Relaxed structures from a DFT study of the etch step (*N)2SiF2 + HF(g) + HF(g) → (*N)SiF3 + *NH + HF(g) (HF breaking the Si-N back bond, with a second HF as the proton's relay; once the site has reacted with 1 HF; the site also has a dative bond to *NH2) on β-Si3N4(0001) with 6.0 OH and 6.0 NH per nm²

They can include metastable forms, forms that only their symmetry keeps from distorting, and reference structures, such as a clean host or a free molecule. Many lattices were held, and may come from another functional. Learned potentials proposed many of the starting structures, and made any amorphous part.

A slab (4 F, 38 H, 60 N, 8 O and 45 Si atoms), relaxed in r2SCAN+rVV10 with the first 60 atoms held:
155
Lattice="13.1581 0 0 -6.5791 11.3953 0 0 0 27.5" pbc="T T F"
H 10.907 0.976 6
H 6.859 1.361 6
H 1.971 1.461 6
H 4.328 4.775 6
H 0.28 5.159 6
H 8.55 5.26 6
H -2.251 8.573 6
H 6.859 8.958 6
H 1.971 9.058 6
H 4.546 1.866 6.36
H -0.657 2.727 6.36
H 9.269 3.005 6.359
H -2.033 5.664 6.36
H 5.922 6.525 6.36
H 2.689 6.803 6.359
H 4.546 9.463 6.36
H -0.657 10.323 6.36
H -3.89 10.602 6.359
N 8.772 0 7.197
Si 10.487 0.212 7.197
Si 7.731 1.379 7.197
Si 1.52 2.207 7.197
N -0.203 2.392 7.197
N 4.609 2.426 7.197
N 8.752 2.779 7.197
N 2.193 3.798 7.197
Si 3.908 4.011 7.197
Si 1.152 5.177 7.197
Si 8.099 6.006 7.197
N -1.97 6.225 7.197
N 6.376 6.191 7.197
N 2.173 6.577 7.197
N -4.386 7.597 7.197
Si -2.672 7.809 7.197
Si 7.731 8.975 7.197
Si 1.52 9.804 7.197
N -0.203 9.989 7.197
N 4.609 10.023 7.197
N -4.406 10.375 7.197
N 4.386 0 8.649
N 10.985 1.02 8.649
N 1.97 1.372 8.649
N 6.783 1.406 8.649
Si 5.059 1.591 8.649
Si -1.152 2.42 8.649
Si 9.251 3.586 8.649
N -2.193 3.799 8.649
N 4.406 4.818 8.649
N 0.203 5.205 8.649
N 8.549 5.171 8.649
Si -1.52 5.389 8.649
Si 5.427 6.218 8.649
Si 2.672 7.384 8.649
N 4.386 7.597 8.649
N -2.173 8.617 8.649
N 1.97 8.969 8.649
N 6.782 9.003 8.649
Si 5.059 9.188 8.649
Si -1.152 10.017 8.649
Si -3.908 11.183 8.649
Si 10.496 0.19 10.098
Si 7.744 1.384 10.091
Si 1.511 2.192 10.127
N -0.218 2.406 10.109
N 4.612 2.413 10.092
N 8.757 2.79 10.093
Si 3.914 3.996 10.093
Si 1.158 5.182 10.103
Si 8.081 6.008 10.108
N -1.962 6.22 10.09
N 6.35 6.183 10.106
N 2.183 6.584 10.099
N 8.768 7.593 10.107
Si -2.673 7.806 10.094
Si 7.738 8.981 10.099
Si 1.505 9.807 10.096
N -0.215 9.988 10.092
N 4.624 10.007 10.102
N -4.385 10.374 10.081
N 2.201 11.393 10.112
N 2.193 3.786 10.173
N 6.801 1.398 11.53
Si 5.095 1.578 11.54
Si -1.253 2.441 11.49
N 4.381 4.803 11.549
Si 2.679 7.419 11.549
N -2.178 8.603 11.532
N 1.941 8.973 11.543
Si -3.872 11.147 11.544
N 4.409 0.003 11.625
N 10.996 0.999 11.555
N 1.915 1.319 11.576
Si 9.204 3.615 11.56
N 10.93 3.825 11.593
N 0.211 5.181 11.561
N 8.509 5.186 11.563
Si -1.527 5.409 11.554
Si 5.416 6.211 11.578
N 6.81 9.032 11.554
Si 5.094 9.202 11.581
Si -1.16 9.988 11.556
N 4.394 7.608 11.661
N 4.566 2.442 12.927
N 8.734 2.712 12.917
N -2.024 6.267 12.923
N 2.191 6.535 12.941
N -4.273 10.237 12.907
Si 10.442 0.232 13.029
Si 7.722 1.361 13.005
N -0.316 2.55 13.041
Si 3.887 3.993 12.986
Si 1.119 5.229 13.024
N 6.395 6.203 12.988
Si -2.71 7.822 13.009
Si 7.76 8.964 13.019
Si 1.532 9.806 13.014
N -0.17 9.993 12.963
N 4.544 10.065 12.956
Si 1.285 1.716 13.123
Si 8.11 5.991 13.062
N 8.757 7.579 13.125
N 2.171 11.39 13.131
N 2.121 3.759 13.281
H -0.397 3.502 13.393
F 0.395 0.399 13.524
H 4.182 1.812 13.626
H 2.933 6.488 13.638
H -0.498 10.673 13.649
H -0.922 1.985 13.701
H 6.086 6.915 13.652
H 4.192 9.442 13.681
H -3.643 10.324 13.698
H 9.134 3.058 13.786
H -1.704 5.868 13.801
O 11.015 1.052 14.323
O 6.763 1.313 14.327
H 2.133 3.713 14.31
O 4.291 4.828 14.331
H 5.216 5.131 14.311
O 0.172 5.303 14.323
O -2.22 8.623 14.343
H -1.288 8.883 14.294
O 2.049 8.997 14.335
O 6.795 8.959 14.333
F 2.264 1.535 14.39
H 6.147 2.055 14.382
O 8.404 5.136 14.398
H 1.771 8.071 14.354
H 6.254 9.757 14.408
H 10.545 1.818 14.714
H 9.275 4.842 14.716
H 0.007 4.602 15.029
F 10.5 3.54 15.057
H -1.559 3.511 15.533
F -0.505 3.467 15.816

A slab (4 F, 38 H, 60 N, 8 O and 45 Si atoms), relaxed in r2SCAN+rVV10 with the first 60 atoms held:
155
Lattice="13.1581 0 0 -6.5791 11.3953 0 0 0 27.5" pbc="T T F"
H 10.907 0.976 6
H 6.859 1.361 6
H 1.971 1.461 6
H 4.328 4.775 6
H 0.28 5.159 6
H 8.55 5.26 6
H -2.251 8.573 6
H 6.859 8.958 6
H 1.971 9.058 6
H 4.546 1.866 6.36
H -0.657 2.727 6.36
H 9.269 3.005 6.359
H -2.033 5.664 6.36
H 5.922 6.525 6.36
H 2.689 6.803 6.359
H 4.546 9.463 6.36
H -0.657 10.323 6.36
H -3.89 10.602 6.359
N 8.772 0 7.197
Si 10.487 0.212 7.197
Si 7.731 1.379 7.197
Si 1.52 2.207 7.197
N -0.203 2.392 7.197
N 4.609 2.426 7.197
N 8.752 2.779 7.197
N 2.193 3.798 7.197
Si 3.908 4.011 7.197
Si 1.152 5.177 7.197
Si 8.099 6.006 7.197
N -1.97 6.225 7.197
N 6.376 6.191 7.197
N 2.173 6.577 7.197
N -4.386 7.597 7.197
Si -2.672 7.809 7.197
Si 7.731 8.975 7.197
Si 1.52 9.804 7.197
N -0.203 9.989 7.197
N 4.609 10.023 7.197
N -4.406 10.375 7.197
N 4.386 0 8.649
N 10.985 1.02 8.649
N 1.97 1.372 8.649
N 6.783 1.406 8.649
Si 5.059 1.591 8.649
Si -1.152 2.42 8.649
Si 9.251 3.586 8.649
N -2.193 3.799 8.649
N 4.406 4.818 8.649
N 0.203 5.205 8.649
N 8.549 5.171 8.649
Si -1.52 5.389 8.649
Si 5.427 6.218 8.649
Si 2.672 7.384 8.649
N 4.386 7.597 8.649
N -2.173 8.617 8.649
N 1.97 8.969 8.649
N 6.782 9.003 8.649
Si 5.059 9.188 8.649
Si -1.152 10.017 8.649
Si -3.908 11.183 8.649
N 8.78 0 10.117
Si 10.497 0.192 10.101
Si 7.744 1.386 10.092
Si 1.509 2.193 10.127
N -0.222 2.408 10.114
N 4.609 2.41 10.091
N 8.756 2.792 10.094
Si 3.911 3.993 10.09
Si 1.155 5.184 10.108
Si 8.079 6.009 10.104
N -1.96 6.217 10.087
N 6.35 6.184 10.103
N 2.181 6.584 10.096
N 8.77 7.593 10.108
Si -2.669 7.801 10.097
Si 7.741 8.982 10.098
Si 1.505 9.808 10.096
N -0.216 9.988 10.094
N 4.626 10.01 10.1
N -4.385 10.376 10.082
N 2.19 3.788 10.171
N 6.8 1.408 11.532
Si 5.091 1.574 11.538
Si -1.253 2.446 11.501
N 4.386 4.794 11.545
Si 2.685 7.42 11.542
N -2.163 8.583 11.542
N 1.947 8.975 11.542
Si -3.877 11.153 11.546
N 10.999 0.998 11.564
N 1.918 1.328 11.577
Si 9.198 3.619 11.562
N 10.921 3.828 11.602
N 0.204 5.191 11.568
N 8.49 5.182 11.559
Si -1.532 5.413 11.56
Si 5.411 6.204 11.57
N 4.399 7.605 11.645
N 6.814 9.03 11.552
Si 5.098 9.195 11.571
Si -1.16 9.981 11.56
N -2.171 11.392 11.625
N 4.556 2.434 12.929
N 8.713 2.733 12.931
N -2.03 6.253 12.935
N 2.222 6.524 12.921
N 4.544 10.045 12.948
N -4.271 10.238 12.907
Si 10.453 0.212 13.032
Si 7.719 1.356 13.008
Si 3.872 3.988 12.977
Si 1.113 5.254 13.033
Si 8.098 6.004 13.047
N 6.38 6.192 12.993
Si -2.707 7.81 13.018
Si 7.761 8.969 13.019
Si 1.535 9.805 13.015
N -0.164 9.995 12.959
Si 1.293 1.759 13.123
N -0.327 2.561 13.059
N 8.751 7.58 13.126
N 2.179 11.392 13.142
N 2.106 3.749 13.26
H -0.465 3.494 13.445
F 0.412 0.423 13.519
H 4.133 1.803 13.603
H 2.943 6.498 13.638
H 6.082 6.921 13.644
H -0.938 1.982 13.706
H -2.206 5.647 13.741
H 4.191 9.419 13.67
H -3.629 10.311 13.689
H -0.5 10.655 13.66
H 9.27 2.9 13.769
O 11.026 1.033 14.321
O 6.744 1.308 14.317
H 6.058 1.991 14.299
H 2.113 3.738 14.291
O 4.274 4.822 14.323
H 5.185 5.163 14.274
O -2.251 8.644 14.345
O 2.051 8.992 14.334
O 6.791 8.965 14.33
F 2.264 1.555 14.399
O 8.607 5.261 14.393
O 0.366 5.391 14.441
H 1.749 8.074 14.374
H -1.303 8.831 14.366
H 6.241 9.758 14.393
H 8.335 4.373 14.643
H -0.475 4.973 14.762
H 10.431 1.554 14.913
F -1.732 4.146 14.88
H 10.506 3.509 15.363
F 9.698 2.847 15.601

A slab (4 F, 38 H, 60 N, 8 O and 45 Si atoms), relaxed in r2SCAN+rVV10 with the first 60 atoms held:
155
Lattice="13.1581 0 0 -6.5791 11.3953 0 0 0 27.5" pbc="T T F"
H 10.907 0.976 6
H 6.859 1.361 6
H 1.971 1.461 6
H 4.328 4.775 6
H 0.28 5.159 6
H 8.55 5.26 6
H -2.251 8.573 6
H 6.859 8.958 6
H 1.971 9.058 6
H 4.546 1.866 6.36
H -0.657 2.727 6.36
H 9.269 3.005 6.359
H -2.033 5.664 6.36
H 5.922 6.525 6.36
H 2.689 6.803 6.359
H 4.546 9.463 6.36
H -0.657 10.323 6.36
H -3.89 10.602 6.359
N 8.772 0 7.197
Si 10.487 0.212 7.197
Si 7.731 1.379 7.197
Si 1.52 2.207 7.197
N -0.203 2.392 7.197
N 4.609 2.426 7.197
N 8.752 2.779 7.197
N 2.193 3.798 7.197
Si 3.908 4.011 7.197
Si 1.152 5.177 7.197
Si 8.099 6.006 7.197
N -1.97 6.225 7.197
N 6.376 6.191 7.197
N 2.173 6.577 7.197
N -4.386 7.597 7.197
Si -2.672 7.809 7.197
Si 7.731 8.975 7.197
Si 1.52 9.804 7.197
N -0.203 9.989 7.197
N 4.609 10.023 7.197
N -4.406 10.375 7.197
N 4.386 0 8.649
N 10.985 1.02 8.649
N 1.97 1.372 8.649
N 6.783 1.406 8.649
Si 5.059 1.591 8.649
Si -1.152 2.42 8.649
Si 9.251 3.586 8.649
N -2.193 3.799 8.649
N 4.406 4.818 8.649
N 0.203 5.205 8.649
N 8.549 5.171 8.649
Si -1.52 5.389 8.649
Si 5.427 6.218 8.649
Si 2.672 7.384 8.649
N 4.386 7.597 8.649
N -2.173 8.617 8.649
N 1.97 8.969 8.649
N 6.782 9.003 8.649
Si 5.059 9.188 8.649
Si -1.152 10.017 8.649
Si -3.908 11.183 8.649
N 8.778 0.008 10.111
Si 10.494 0.196 10.1
Si 7.742 1.395 10.096
Si 1.499 2.194 10.125
N -0.228 2.413 10.116
N 4.602 2.408 10.093
N 8.764 2.799 10.107
Si 3.914 3.998 10.101
Si 1.16 5.179 10.108
Si 8.083 6.008 10.103
N -1.952 6.223 10.09
N 6.355 6.197 10.098
N 2.181 6.586 10.104
N 8.769 7.592 10.11
Si -2.672 7.804 10.092
Si 7.731 8.97 10.097
Si 1.51 9.816 10.091
N -0.21 9.994 10.085
N 4.62 10.01 10.099
N -4.363 10.338 10.065
N 2.193 3.778 10.163
N 1.86 1.232 11.542
N 6.794 1.407 11.531
Si 5.089 1.588 11.546
Si -1.254 2.454 11.508
N 4.408 4.805 11.548
N -2.177 8.622 11.525
N 1.935 8.99 11.541
Si -1.143 9.997 11.547
Si -3.841 11.11 11.509
N 4.416 0.002 11.618
N 10.987 1.008 11.559
Si 9.205 3.63 11.581
N 10.938 3.842 11.643
N 0.222 5.188 11.564
N 8.525 5.206 11.56
Si -1.503 5.423 11.562
Si 5.417 6.217 11.566
Si 2.654 7.428 11.56
N 6.8 9.05 11.554
Si 5.071 9.195 11.578
N 4.378 7.602 11.659
N 4.541 2.429 12.938
N 8.702 2.751 12.942
N -1.977 6.307 12.924
N 4.478 10.035 12.948
N -4.319 10.321 12.942
Si 10.427 0.232 13.031
Si 1.071 1.266 13.031
Si 7.707 1.385 13.015
N -0.279 2.42 13.039
Si 3.933 4.027 13.018
Si 1.135 5.222 13.043
Si 8.123 6.042 13.036
N 6.422 6.241 12.954
N 2.124 6.614 12.987
Si -2.679 7.847 13.003
Si 7.746 8.98 13.022
Si 1.525 9.829 13.013
N -0.174 10.008 12.96
N 8.737 0.02 13.134
N -4.374 7.626 13.118
F 0.07 0.065 13.326
N 2.236 3.912 13.261
H -0.118 3.347 13.46
H 4.054 1.802 13.572
H 2.907 6.498 13.634
H 6.084 6.906 13.65
H 4.038 9.408 13.621
H -3.584 10.268 13.646
H -0.497 10.705 13.633
H -0.987 1.956 13.704
H 8.903 3.204 13.833
H -2.131 5.732 13.761
H 2.094 3.567 14.209
O 11.018 1.062 14.307
O 6.729 1.327 14.319
H 6.026 1.994 14.288
O 4.462 4.829 14.339
O 0.221 4.927 14.347
H 5.403 5.066 14.307
H 1.826 8.082 14.29
O -2.248 8.705 14.324
H -1.309 8.944 14.324
O 6.777 8.915 14.329
O 2.04 9.028 14.338
H 6.098 9.604 14.348
F 1.93 1.416 14.353
O 8.478 5.183 14.36
H -0.665 5.158 14.71
H 9.321 5.302 14.84
H 10.484 1.685 14.87
F -2.186 4.947 15.272
H 10.478 3.792 15.565
F 9.988 2.894 15.712

A slab (2 F, 36 H, 60 N, 8 O and 45 Si atoms), relaxed in r2SCAN+rVV10 with the first 60 atoms held:
151
Lattice="13.1581 0 0 -6.5791 11.3953 0 0 0 27.5" pbc="T T F"
H 10.907 0.976 6
H 6.859 1.361 6
H 1.971 1.461 6
H 4.328 4.775 6
H 0.28 5.159 6
H 8.55 5.26 6
H -2.251 8.573 6
H 6.859 8.958 6
H 1.971 9.058 6
H 4.546 1.866 6.36
H -0.657 2.727 6.36
H 9.269 3.005 6.359
H -2.033 5.664 6.36
H 5.922 6.525 6.36
H 2.689 6.803 6.359
H 4.546 9.463 6.36
H -0.657 10.323 6.36
H -3.89 10.602 6.359
N 8.772 0 7.197
Si 10.487 0.212 7.197
Si 7.731 1.379 7.197
Si 1.52 2.207 7.197
N -0.203 2.392 7.197
N 4.609 2.426 7.197
N 8.752 2.779 7.197
N 2.193 3.798 7.197
Si 3.908 4.011 7.197
Si 1.152 5.177 7.197
Si 8.099 6.006 7.197
N -1.97 6.225 7.197
N 6.376 6.191 7.197
N 2.173 6.577 7.197
N -4.386 7.597 7.197
Si -2.672 7.809 7.197
Si 7.731 8.975 7.197
Si 1.52 9.804 7.197
N -0.203 9.989 7.197
N 4.609 10.023 7.197
N -4.406 10.375 7.197
N 4.386 0 8.649
N 10.985 1.02 8.649
N 1.97 1.372 8.649
N 6.783 1.406 8.649
Si 5.059 1.591 8.649
Si -1.152 2.42 8.649
Si 9.251 3.586 8.649
N -2.193 3.799 8.649
N 4.406 4.818 8.649
N 0.203 5.205 8.649
N 8.549 5.171 8.649
Si -1.52 5.389 8.649
Si 5.427 6.218 8.649
Si 2.672 7.384 8.649
N 4.386 7.597 8.649
N -2.173 8.617 8.649
N 1.97 8.969 8.649
N 6.782 9.003 8.649
Si 5.059 9.188 8.649
Si -1.152 10.017 8.649
Si -3.908 11.183 8.649
Si 10.505 0.193 10.101
Si 7.745 1.37 10.087
Si 1.512 2.194 10.137
N -0.223 2.408 10.108
N 4.621 2.42 10.088
N 8.759 2.782 10.094
N 2.189 3.788 10.118
Si 3.906 3.999 10.095
Si 1.161 5.178 10.094
Si 8.076 6.013 10.098
N -1.965 6.223 10.083
N 6.349 6.184 10.107
N 2.18 6.584 10.096
N 8.771 7.596 10.12
Si -2.668 7.806 10.096
Si 7.74 8.988 10.098
Si 1.504 9.797 10.1
N -0.218 9.99 10.097
N 4.629 10.008 10.104
N -4.389 10.382 10.094
N 2.21 11.384 10.121
N 6.806 1.367 11.522
Si 5.098 1.596 11.539
Si -1.223 2.455 11.512
N 0.209 5.199 11.541
Si -1.51 5.411 11.537
N -2.159 8.594 11.546
N 6.805 9.001 11.55
N 4.394 0.019 11.632
N 11.004 1.01 11.568
N 1.913 1.351 11.598
Si 9.21 3.607 11.552
N 10.926 3.837 11.603
N 4.364 4.803 11.55
N 8.507 5.183 11.557
Si 5.391 6.188 11.568
Si 2.664 7.389 11.562
N 1.932 8.956 11.551
Si 5.089 9.18 11.568
Si -1.171 10.013 11.56
Si -3.904 11.192 11.56
N 4.383 7.596 11.666
N 4.665 2.49 12.932
N 8.715 2.729 12.922
N -2.026 6.255 12.943
N 4.56 10.054 12.947
N -4.32 10.257 12.909
Si 10.446 0.214 13.01
Si 7.719 1.356 12.995
N -0.291 2.598 13.028
Si 3.825 3.978 13.004
Si 1.166 5.111 13.001
Si 8.089 6.018 13.004
N 6.387 6.202 12.985
N 2.184 6.49 12.958
Si -2.706 7.844 13.016
Si 7.748 8.974 13.014
Si 1.523 9.797 13.014
N -0.179 10.007 12.973
N 2.175 11.384 13.144
Si 1.501 1.984 13.196
N 2.118 3.694 13.158
N 8.754 7.583 13.155
H -0.434 3.534 13.426
H 4.242 1.855 13.608
H -2.486 5.615 13.588
H 2.954 6.399 13.623
H 6.074 6.93 13.629
H -0.49 10.712 13.642
H -0.802 1.996 13.695
H 4.187 9.43 13.661
H 8.891 3.218 13.794
H -3.922 10.578 13.785
F 0.655 0.704 13.89
H -0.567 5.807 14.141
H 5.193 5.158 14.228
H 1.865 8.016 14.245
O 10.988 1.037 14.332
O 6.78 1.349 14.332
F 2.687 1.532 14.272
H 6.075 2.015 14.261
O 4.268 4.869 14.309
O 0.131 5.137 14.278
O 8.633 5.132 14.299
H -1.302 8.947 14.274
O 2.046 8.968 14.321
O 6.79 8.965 14.338
O -2.209 8.612 14.363
H 6.228 9.751 14.389
H 10.325 1.223 15.002
H 8.7 5.649 15.109

A slab (4 F, 38 H, 60 N, 8 O and 45 Si atoms), relaxed in r2SCAN+rVV10 with the first 60 atoms held:
155
Lattice="13.1581 0 0 -6.5791 11.3953 0 0 0 27.5" pbc="T T F"
H 10.907 0.976 6
H 6.859 1.361 6
H 1.971 1.461 6
H 4.328 4.775 6
H 0.28 5.159 6
H 8.55 5.26 6
H -2.251 8.573 6
H 6.859 8.958 6
H 1.971 9.058 6
H 4.546 1.866 6.36
H -0.657 2.727 6.36
H 9.269 3.005 6.359
H -2.033 5.664 6.36
H 5.922 6.525 6.36
H 2.689 6.803 6.359
H 4.546 9.463 6.36
H -0.657 10.323 6.36
H -3.89 10.602 6.359
N 8.772 0 7.197
Si 10.487 0.212 7.197
Si 7.731 1.379 7.197
Si 1.52 2.207 7.197
N -0.203 2.392 7.197
N 4.609 2.426 7.197
N 8.752 2.779 7.197
N 2.193 3.798 7.197
Si 3.908 4.011 7.197
Si 1.152 5.177 7.197
Si 8.099 6.006 7.197
N -1.97 6.225 7.197
N 6.376 6.191 7.197
N 2.173 6.577 7.197
N -4.386 7.597 7.197
Si -2.672 7.809 7.197
Si 7.731 8.975 7.197
Si 1.52 9.804 7.197
N -0.203 9.989 7.197
N 4.609 10.023 7.197
N -4.406 10.375 7.197
N 4.386 0 8.649
N 10.985 1.02 8.649
N 1.97 1.372 8.649
N 6.783 1.406 8.649
Si 5.059 1.591 8.649
Si -1.152 2.42 8.649
Si 9.251 3.586 8.649
N -2.193 3.799 8.649
N 4.406 4.818 8.649
N 0.203 5.205 8.649
N 8.549 5.171 8.649
Si -1.52 5.389 8.649
Si 5.427 6.218 8.649
Si 2.672 7.384 8.649
N 4.386 7.597 8.649
N -2.173 8.617 8.649
N 1.97 8.969 8.649
N 6.782 9.003 8.649
Si 5.059 9.188 8.649
Si -1.152 10.017 8.649
Si -3.908 11.183 8.649
Si 10.493 0.191 10.09
Si 7.748 1.37 10.09
Si 1.512 2.192 10.14
N -0.218 2.411 10.087
N 4.624 2.419 10.094
N 8.76 2.785 10.097
N 2.195 3.787 10.13
Si 3.911 3.999 10.092
Si 1.163 5.175 10.096
Si 8.087 6.014 10.097
N -1.952 6.213 10.101
N 6.36 6.199 10.095
N 2.177 6.584 10.098
N -4.379 7.597 10.105
Si -2.662 7.802 10.099
Si 7.745 8.989 10.097
Si 1.497 9.798 10.099
N -0.225 9.991 10.101
N 4.627 10.011 10.1
N -4.4 10.399 10.11
N 2.204 11.38 10.104
N 10.99 1.008 11.543
N 6.816 1.356 11.529
Si 5.108 1.591 11.547
Si -1.211 2.432 11.484
N 4.379 4.84 11.528
Si 5.401 6.23 11.538
N 1.924 8.955 11.548
N 6.797 8.973 11.54
N 1.901 1.379 11.618
Si 9.21 3.601 11.566
N 10.94 3.813 11.645
N 0.225 5.171 11.559
N 8.501 5.174 11.554
Si -1.5 5.392 11.562
Si 2.658 7.397 11.56
N -2.163 8.594 11.55
Si 5.089 9.192 11.563
Si -1.176 10.014 11.568
Si -3.928 11.215 11.593
N 4.381 0.015 11.657
N 4.375 7.612 11.656
N -0.203 2.435 12.944
N 4.754 2.556 12.901
N 8.72 2.713 12.941
N 4.588 10.068 12.94
Si 10.447 0.209 12.989
Si 7.722 1.335 13.01
Si 3.916 4.015 12.979
Si 1.182 5.116 13.018
Si 8.089 6.004 13.021
N -2.011 6.241 12.97
N 6.371 6.235 12.983
N 2.183 6.502 12.961
Si -2.703 7.824 13.013
Si 7.728 8.939 13.01
Si 1.527 9.794 13.015
N -0.178 10.003 12.976
N -4.459 10.319 12.955
N 8.764 7.571 13.094
N 2.188 11.369 13.103
N 2.224 3.753 13.207
Si 1.654 2.112 13.251
H -0.698 1.752 13.548
H -0.397 3.288 13.492
H -2.462 5.618 13.639
H 6.121 7.029 13.58
H 4.628 1.963 13.713
H 2.926 6.481 13.658
H 4.342 9.456 13.713
H -0.492 10.696 13.657
H 9.295 2.889 13.758
H -3.874 10.473 13.77
F 2.866 1.219 13.92
H 5.277 5.4 13.937
H -0.56 5.711 14.202
O 10.989 1.1 14.268
O 6.794 1.239 14.346
O 4.487 4.881 14.284
O 0.161 5.061 14.295
H 1.801 8.047 14.32
O -2.253 8.654 14.338
O 6.766 8.825 14.327
H -1.34 8.978 14.271
O 2.046 8.983 14.334
O 8.58 5.198 14.352
H 7.954 4.571 14.741
F 0.976 1.9 14.845
H 6.535 2.076 14.768
H 6.528 9.656 14.765
H 11.382 0.603 15.004
H 5.49 4.09 15.13
H 0.397 0.642 15.422
F 6.293 3.668 15.503
F 6.432 11.282 15.685
